Simulation summary

## InGa<sub>3</sub>PSb<sub>3</sub> [Amm2]
evGW@r2SCAN results
calculated maximum gap around the Fermi energy: 0.515 eV
calculated E<sub>LUMO</sub> − E<sub>HOMO</sub>: 0.515 eV

## AgAuSnS2Te [Cc]
TASK results
calculated band-gap energy: 1.17 eV

## Sr<sub>3</sub>Mg<sub>3</sub>In<sub>8</sub> [Immm], Y on the Sr site (17-fold site), 11.1% Y
mBEEF results
mean density of states in a window of roughly ±0.4 eV centred on E<sub>F</sub>: 0.365 states/eV per atom

## Pd<sub>5</sub>NiGeSi<sub>2</sub> [Amm2]
MACE-MPA-0 (machine-learned potential) results
incompressibility: 158 GPa

## low-pressure Mg<sub>3</sub>BN<sub>3</sub>, W on the Mg site (3-fold site), 1 in 24
AM05 results
remark: doubtful: the moment doesn't fit the electron count, so bands are partly filled on this k-mesh
total magnetic moment per cell: 1 μB
largest single-site spin moment (m<sub>max</sub>): 0.712 μB

## Cu2SnS3 [Imm2], (010) surface, 22.8 Å film
r2SCAN+SOC results
γ<sub>surf</sub>: 0.36 J/m²

## hcp Sn(11-20) surface [P6<sub>3</sub>/mmc], 8.4 Å film
r2SCAN meta-GGA results
vacuum work function: 4.06 eV
experimental value: Sn (γ, hexagonal): work function = 4.28 eV (above about 200 C transition, photoelectric)

## NbAsO<sub>5</sub>(100) surface [P4/n], 6.6 Å film
r2SCAN+D3(BJ)-ATM+SOC results
remark: doubtful: it includes the strain energy of another functional's geometry
γ<sub>surf</sub>: 1.13 J/m²

## Nb<sub>3</sub>W<sub>4</sub>Mo<sub>4</sub> [C2/m]
r2SCAN meta-GGA results
calculated band-gap energy: 0.00 eV

## RuNi<sub>4</sub>Al<sub>5</sub>(110) surface [C2/m], 7.7 Å film
DFT-LDA results
vacuum work function: 4.78 eV

## Ga<sub>3</sub>Al<sub>3</sub>N<sub>2</sub>P<sub>4</sub> [Pm], Ge on the Ga site (next to 3 N), 1 in 6
DFT (PBEsol) results
substitution energy E<sub>sub</sub>: 1.47 eV

## Mg<sub>2</sub>La [P6<sub>3</sub>/mmc]
HSE06 hybrid DFT results
mean density of states in a window of roughly ±0.4 eV centred on E<sub>F</sub>: 0.812 states/eV per atom

## Hf<sub>4</sub>MoGe<sub>3</sub>(101) surface [I4/mcm], 9.3 Å film
r2SCAN+SOC results
mean density of states in a window of roughly ±0.2 eV centred on E<sub>F</sub>: 0.617 states/eV per atom

## Cr<sub>2</sub>PdTe<sub>6</sub>, neutral missing Te atom in a sheet, 36-atom cell
optPBE-vdW results
remark: doubtful: the moment doesn't fit the electron count, so bands are partly filled on this k-mesh
total magnetic moment per cell: 20.6 μB
largest single-site spin moment (m<sub>max</sub>): 2.903 μB

## Cs<sub>2</sub>OsO<sub>2</sub>F<sub>4</sub>(010) surface [C2/m], 6.3 Å film
HSE06 hybrid DFT results
calculated band-gap energy: 3.20 eV

## Hf<sub>4</sub>IrZn<sub>3</sub> [Pmmm], neutral Zn-on-Hf antisite (next to 8 Zn), 32-atom cell, from the pure elements
MS-B86bl results
remark: doubtful: it includes the strain energy of another functional's geometry
formation energy: 0.55 eV

## Bi<sub>2</sub>Si<sub>3</sub>O<sub>9</sub> [P6<sub>3</sub>/m], Ir on the Si site, 1 in 6
HSE06 hybrid DFT results
calculated maximum gap around the Fermi energy: 2.390 eV
calculated E<sub>LUMO</sub> − E<sub>HOMO</sub>: 2.390 eV
total magnetic moment per cell: 1 μB
largest single-site spin moment (m<sub>max</sub>): 0.462 μB

## MnAu<sub>2</sub>Al [P6<sub>3</sub>/mmc], neutral Al-on-Mn antisite, 32-atom cell, from the pure elements
DFT (PBEsol) results
formation energy: -0.77 eV

## MnAg<sub>3</sub>S<sub>4</sub> [I-42m]
DFT (PBEsol) results
V/N: 20.6 Å³ per atom

## PtPd<sub>3</sub>Bi<sub>8</sub> [R-3], neutral Bi-on-Pd antisite, 24-atom cell
HSE06 hybrid DFT results
mean density of states in a window of roughly ±0.4 eV centred on E<sub>F</sub>: 0.415 states/eV per atom

## Ti<sub>5</sub>Te<sub>4</sub> [I4/m], Co on the Ti site (7-fold site), 1 in 15
optPBE-vdW results
substitution energy E<sub>sub</sub>: 1.11 eV

## Cu<sub>4</sub>Ga<sub>3</sub>AlO<sub>8</sub> [P2/m], neutral Al-on-Ga antisite (site 2 of 3), 32-atom cell, from the pure elements
MACE-MPA-0 (machine-learned potential) results
formation energy: -2.89 eV

## Au<sub>3</sub>Sn<sub>2</sub>(100) surface [Fdd2], 8.6 Å film
r2SCAN meta-GGA results
mean distance to the closest neighbouring atom: 2.730 Å
slab thickness between the outermost nuclei: 6.966 Å
shortest nearest-neighbor distance: 2.675 Å

## CaGa<sub>2</sub>Al<sub>2</sub>(100) surface [P4/nmm], 8.6 Å film
r2SCAN meta-GGA results
vacuum work function: 3.98 eV